Simulation summary

Compound; Case; Theory; WBI(Sn–Cl); Wiberg bond index between tin and the aqua ligand
aqueous [SnCl3(H2O)3]⁺; distorted octahedral, singlet; ωB97M-V/SMD//B3LYP-D4 with no outer waters; 0.74; 0.33